Calculated properties

Task: estimate the r²SCAN+rVV10 on r²SCAN geometries result for one impact of a neutral 50 eV Ar atom on Si(100)-(2×1) surface with all dimers doubly occupied by F (one per dimer atom) (polar angle 0°, aim offset 0.1 Å from the middle of the largest open gap between the top atoms, incoming line 1.89 Å from Si (1.2 Å below top) and 0.15 Å from Si (2.5 Å below top), 0 K substrate, at the moment the projectile feels the largest force) (remark: not checked against measurements; one trajectory, not a mean).
Answer: potential energy with respect to the substrate at rest and the projectile at infinite separation 24.05 eV

Q: What does HSE06 give for a sulfur-on-antimony substitution in tetragonal Al₂SbAs [P4̄m2, No. 115] (atomically ordered alloy)?
A: The nearest-neighbour distance d_NN of S (neighbour: Al), charge +1 is 2.49 angstrom and the magnitude of the S displacement from its lattice site for defect charge +1 is 0.01 angstrom.

Task: estimate the DD-PBE0 on HSE06 geometries result for Hf on Y's site next to Zr on Y's site in cubic Y2O3 [Ia-3] (charge +1, spin 1/2, on the Y site with 6 O at a mean 2.28 Å and the Y site with 6 O at a mean 2.28 Å, about C1 symmetry, nucleus: Y with 6 O at 2.24 to 2.36 Å, 3.83 Å from the atom with the most spin).
Answer: Voronoi spin population of the atom 0.084 electrons

Q: What does r2SCAN give for Mn at the grain boundary of a Σ3 (112)[11̄0] symmetric tilt bicrystal of fcc Cu (solute in place of Cu, solute density per area 6.39 nm⁻²)?
A: The minimum Mn-Mn internuclear distance is 2.53 angstrom, the min. Mn-Cu interatomic distance, d_min is 2.56 angstrom, the q_Bader(Mn solute) is 0.58 e, the Δδ_n (normal expansion, relative to clean GB) is 0.10 angstrom and the Mn solute magnetic moment is 3.85 Bohr magnetons.

Task: estimate the r²SCAN+rVV10 result for a top Hf atom (originally bonded to 6 F; already out on the surface, 6.3 Å from its lattice site) carrying 1 NH3 on fluorinated monoclinic HfO2(-111), with 18.3 F per nm² (in a rebuilt form of the surface, 1.31 nm² cell) (remark: the surface has many rebuilt forms, and lower ones may exist; the surface is metastable, as it has a lower form).
Answer: Bader charge on Hf 2.84 e, total ligand charge from Bader analysis 0.16 e, Δz(Hf), outward positive -0.58 angstrom, bond length from the Hf atom to its nearest bonded surface atom 2.11 angstrom and remaining surface coordination of the Hf atom, ligands excluded 4

Q: What does RPBE//r²SCAN+rVV10 give for the reaction NH3(g) → NH2* + H* (dissociative adsorption; NH2 goes to the In atom and H to the As atom) at two bonded surface atoms (bare In and bare As) on clean InAs(110) surface (1.57 nm² surface cell) (remark: r2SCAN+rVV10 missed its lab check on barriers)?
A: The activation barrier relative to the adsorbed state is 2.03 eV, the apparent activation energy (TS relative to the separated reactants) is 1.41 eV and the energy barrier of the reverse step is 0.41 eV.

Q: What does LAK on r²SCAN geometries give for an O atom (bonded to 2 Ga and 1 Zn; to 3 Ga without the defect; 1.63 Å from the defect) at an O vacancy (charge +2; the missing O was bonded to 2 Ga and 1 Zn; nearest metals Ga at 2.0 Å, Ga at 2.1 Å, Zn at 2.1 Å, Ga at 2.2 Å and Ga at 3.2 Å) in a-GaZnO (Ga:Zn = 1:1) (remark: such values missed their lab check; a learned potential made the glass; includes a lasting rearrangement of the glass)?
A: The C_Q (e²qQ/h) of ¹⁷O is -3.81 MHz.

Q: What does transition-state theory on RPBE with PBEsol's prefactor give for a single Cu adatom at a close-packed step of V(110) (remark: the same calculation in r2SCAN+rVV10 missed its lab check on barriers; the program warned about an electronic state)?
A: The Γ_hop per path for step descent at 25 °C is 16 s⁻¹, the Γ_hop per path for step descent at 100 °C is 2700 s⁻¹, the Γ_hop per path for step descent at 250 °C is 960000 s⁻¹ and the Γ_hop per path for step descent at 400 °C is 2.5e+07 s⁻¹.

Q: What does HSE06 on r²SCAN geometries give for an H atom (of a hydroxyl; nearest O at 0.973 and 2.25 Å; its O has Ga at 2.09 Å (which has 4 O), In at 2.40 Å (6 O), In at 2.40 Å (6 O)) at interstitial H (charge -1; as a hydroxyl; nearest metals Ga at 2.6 Å, In at 2.6 Å, In at 2.6 Å, Ga at 3.1 Å and In at 3.2 Å) in amorphous In-Ga oxide (In:Ga = 1:1) (remark: such values missed their lab check, which had only other elements; a learned potential made the glass; it may ionize in a larger cell; metals trap two of the electrons, and in HSE06 such forms are almost never as stable as charge +1; includes a lasting rearrangement of the glass)?
A: The NQCC C_Q for ²H is 0.282 MHz and the quadrupolar asymmetry parameter η_Q is 0.03.

Task: estimate the rev-vdW-DF2//r²SCAN+rVV10 result for the etch step (*Ge)SiBr3 + Br(g) → *Ge• + SiBr4(g) (Br• breaking the last Si-Ge back bond, from the Si side) on (111) surface of germanium with one H atop every top-layer Ge atom (1.25 nm² surface cell) (remark: r2SCAN+rVV10 missed its lab check on barriers; a barrierless path may exist; its electronic state is in doubt; semilocal DFT tends to lower or remove radicals' barriers; the gas has taken charge in one state, which semilocal DFT tends to put too low).
Answer: activation barrier relative to the adsorbed state 0.08 eV

Task: estimate the HSE06 result for O vacancy in amorphous Al–Sn–Zn–O with a cation ratio Al:Sn:Zn of 1:2:4 (remark: a learned potential made the glass; probably too shallow; leaves out levels buried in the valence band).
Answer: σ of the occupied KS defect level over sites, charge 0 0.26 eV

Q: What does r²SCAN on HSE06 geometries give for an osmium-on-aluminum substitution in corundum (Al₂O₃) (charge +1, spin 1, about C1 symmetry, nucleus: Os with 6 O at 1.94 to 2.02 Å, part of the defect and with the most spin) (remark: transition-metal guests' couplings missed their lab check; not fully relaxed; the orbital term is left out, and may be large; the isotropic part lacks core polarization; in a test radical the isotropic part was over 25% off the all-electron value)?
A: The axial part b of the ¹⁸⁹Os hyperfine interaction (A∥ = a_iso + 2b) is 39.3 MHz.

Q: What does r²SCAN+rVV10 on r²SCAN geometries give for an W atom dissolved interstitially in amorphous GeSe (total charge +2, E_F halfway between the band edges, sample mean over cells with the metal at each cell's lowest-energy site) (remark: not checked against measurements; a learned potential made the glass; charge or spin leaves the guest in some cells; an electronic state is unsure)?
A: The E_sol (ref. bulk W) is 1.57 eV and the solution energy relative to a free W atom is -6.79 eV.

Task: estimate the r²SCAN+rVV10 result for Cl/CoSi₂(111) (Si-Co-Si trilayer termination) at 0.9 Cl nm⁻², from the clean surface (1.10 nm² surface cell) (remark: from a provisional projection).
Answer: avg. ICOHP (Si–Co back bonds, intact), before modification, surface Si binding 1 added Cl -2.43 eV and bond-averaged ICOHP for intact back bonds from surface Si with 1 added Cl to neighboring Co, after modification -2.22 eV

Q: What does r²SCAN with semicore states give for a Zn atom (bonded to 4 O at 1.86 to 2.01 Å) in a-InGaZnO (In:Ga:Zn = 1:1:2) (melt-quench model no. 8, without defects) (remark: such values missed their lab check; a learned potential made the glass)?
A: The ⁶⁷Zn quadrupole coupling C_Q (eQV_zz/h) is -17.8 MHz.

Q: What does HSE06 give for a lithium-on-gallium substitution next to a magnesium-on-gallium substitution in GaN (total spin moment of 1 μB in the 0 charge state and 2 μB in the -1 charge state, with a metastable structure in the 0 charge state) (remark: may be a broken-symmetry spin state; such values missed their lab check)?
A: The 1D effective phonon energy ħΩ, charge 0, 0/-1 CCD is 33 meV, the Franck–Condon relaxation energy in charge state -1 after a vertical transition from charge state 0 is 0.64 eV, the Huang-Rhys parameter for charge state -1, from the relaxed geometry of charge state 0 is 14 and the 1D effective phonon energy ħΩ, charge -1, 0/-1 CCD is 41 meV.

Task: estimate the r²SCAN+rVV10 on rescaled rev-vdW-DF2 geometries result for Ir substituting for one Al atom at a depth of 2.9 Å in Al-terminated NiAl(100) (remark: the same calculation in rev-vdW-DF2 missed its lab check on pure metals; the clean slab may be magnetic).
Answer: substitution energy of Ir for Al relative to bulk Ir and bulk Al 0.88 eV

Task: estimate the DD-PBE0 result for an O vacancy holding two H in amorphous InGaZnO4 of low density (4.75 g/cm³) (remark: a learned potential made the glass; not checked against measurements).
Answer: std. dev. of the lowest single-hop energy barrier over sites, H migration among metal sites, charge state 0 0.27 eV

Q: What does PBE0-D3(BJ) on a saddle from the learned potential OrbMol-v2 give for the gas-phase ligand exchange VOCl3 + Al(N(CH3)2)3 → VO(N(CH3)2)Cl2 + Al(N(CH3)2)2Cl (remark: not checked against measurements; DFT didn't confirm this saddle)?
A: The electronic energy of the transition structure in step 2 of the 2-step singlet mechanism referenced to the isolated reactants is -122.3 kJ/mol.

Q: What does RPBE on rescaled r²SCAN geometries give for the Al-F pair (Al on Ir's site and F off-centre on a vacant Ir site) in cubic Ir [Fm3̄m, No. 225] (supercell of 108 sites, pair distance 1.81 Å, ideal sites 2.72 Å apart, no shared host neighbours, F with 2 neighbouring Ir) (remark: the same calculation in r2SCAN missed its lab check on indium's pairs in Cu and Ag; may include binding to the vacancy beside F)?
A: The E_bind (> 0 attractive, < 0 repulsive) is 0.912 eV.

Q: What does r2SCAN give for ZnTe (F-43m) with Ga on 1.56% of the Zn sites (2.8×10²⁰ cm⁻³) (periodic array of neutral dopants, at the undoped r2SCAN+rVV10 lattice, no spin-orbit coupling) (remark: not checked against measurements; its carriers are neither clearly free nor bound)?
A: The magnetic moment per dopant atom is 0.93 Bohr magnetons, the Ga magnetic moment is 0.23 Bohr magnetons and the magnetic moment μ_NN on the neighbors of Ga is 0.38 Bohr magnetons.

Task: estimate the HSE06 result for a tellurium-on-arsenic substitution next to an arsenic monovacancy in GaAs (net magnetization 0 μB (q = +2), 1 μB (q = +1)) (remark: one charge is never the lowest (negative U); such energies were too low in their lab check).
Answer: E_em^vert (e⁻ capture, initial q = +2) 0.23 eV, vertical photoionisation energy for electron release from charge state +1 1.15 eV, E_em^vert (h⁺ capture, initial q = +1) 0.20 eV and vertical photoionisation energy for hole release from charge state +2 1.12 eV

Q: What does r²SCAN+rVV10 give for the etch step CF3I(g) → I and CF3, at the surface (CF3I breaking its C-I bond) on MoS₂ monolayer in which one upper S atom in 16 is vacant (1.40 nm² surface cell) (remark: its k-points omit Γ, so the gap may be too wide)?
A: The E_HOMO (slab, before reaction, vs. vacuum) is -6.06 eV and the slab LUMO energy vs. vacuum before the reaction step is -4.84 eV.

Task: estimate the rev-vdW-DF2 result for HI adsorbed on a (0001) ruthenium surface already carrying 1.9 ethylcyclopentadienyl ligands per square nanometer (surface cell area 1.59 nm²).
Answer: shortest I–Ru bond length between adsorbate and surface 2.71 angstrom and iodine–hydrogen bond length in the adsorbate 1.79 angstrom